Simulation summary

Within r2SCAN meta-GGA, Sr2NiRuO6 in P4/mbm is found to have a largest site-resolved magnetic moment of 1.46 Bohr magnetons and a magnitude of the spin polarisation P at the Fermi energy of 82 %.